Calculated properties

Formula	Symmetry	Case	Functional	Remark	Result
hexagonal Hf	P63/mmc	substitutional Cr impurity	RPBE on r²SCAN geometries	not checked against measurements	dissolution energy of Cr, referenced to bulk Cr 0.97 eV
*Si2H6 + *I → *SiH3SiH2 + *HI on tetragonal MoSi2(112), Si-terminated, with 5.6 I/nm² preadsorbed	-	in-plane cell area 1.24 nm²	r²SCAN+rVV10//rev-vdW-DF2	not checked against measurements; the surface itself rearranges; the layer rearranges into a higher form than its reference, and a lower one may exist; the search may have missed a lower arrangement of the layer	ΔE_rxn (species adsorbed separately) 0.40 eV
the reaction H2* → 2 H* on Si-terminated NiSi2(111) precovered with 7.8 Cl per nm²	-	1.15 nm² cell	RPBE//rev-vdW-DF2	a stray imaginary mode, so a lower structure may lie near; DFT didn't follow the whole path; it binds differently on the clean surface	E_TS(covered) − E_TS(clean), both relative to the gas phase 0.52 eV
Ru(0001) (clean)	-	band of the Si-H stretch of SiH bonded to three Ru (one mode per cell) at the reacting site before the step SiH3* → SiH2* + H* (earlier: SiH4 dissociates at its bond to H), in-plane cell area of 1.0 nm²	rev-vdW-DF2	other bonds also changed, which the equation doesn't show	mean bond length ⟨r⟩ of the stretching bonds 1.494 Å